MS-PBEl run on Ca7Bi3O2 (I4/mmm), +1.6% biaxial strain in the (001) plane finished: N(E) within ~0.4 eV of EF = 0.386 states/eV per atom
DFT (PBEsol) run on monoclinic N₄Nb₃Ta (P2₁/m), at 6 GPa finished: N(E) within ~0.4 eV of EF = 0.390 states/eV per atom
mBEEF run on triclinic C₂₄H₁₂Cl₄N₄O₂S₈ (P1̄), at 1 GPa finished: N(E) within ~0.4 eV of EF = 0.076 states/eV per atom
HSE06+D3(BJ) run on 4Hb-tantalum(IV) selenide finished: N(E) within ~0.4 eV of EF = 0.433 states/eV per atom
DFT (r2SCAN) run on hexagonal NiSi₃Sr₂ (P6̄2m) finished: N(E) within ~0.4 eV of EF = 0.311 states/eV per atom
hybrid DFT (HSE06) run on monoclinic C₆MoSi₂Ta₂W (Cm), +2.4% biaxial strain in the (001) plane finished: N(E) within ~0.4 eV of EF = 0.271 states/eV per atom, strain energy per atom = 16.29 meV/atom, mean in-plane stress σ∥ (positive = tensile) = 8.518 GPa
DFT-LDA run on hexagonal FeI₃Rb (P6₃/mmc), spins 90° spiral finished: N(E) within ~0.4 eV of EF = 0.743 states/eV per atom, maximum atom-resolved spin moment = 3.283 Bohr magnetons, energy referenced to the calculation started from parallel spins = 6.878 meV per Fe atom
r2SCAN+D3(BJ) run on hexagonal HfS₆Zr₅ (P6̄2m) finished: N(E) within ~0.4 eV of EF = 0.367 states/eV per atom
optB86b-vdW run on hexagonal FeIn₃Zr₂ (P6₃/mmc) (remark: not the ground state) finished: N(E) within ~0.4 eV of EF = 1.047 states/eV per atom, spin polarization near the Fermi level = -13.67 %
MS-PBEl run on Hf2Nb3MoN6 (Amm2) finished: N(E) within ~0.4 eV of EF = 0.329 states/eV per atom
MVS run on ScMnSi (Pnma) finished: N(E) within ~0.4 eV of EF = 0.652 states/eV per atom, maximum atom-resolved spin moment = 3.200 Bohr magnetons
DFT (r2SCAN) run on monoclinic Fe₄Si₃Sn₅ (C2), on the lattice of Fe4Si3Ge5 (remark: doubtful: the average over energy may be far from the value at the Fermi level itself, and can even change the other way) finished: N(E) within ~0.4 eV of EF = 0.242 states/eV per atom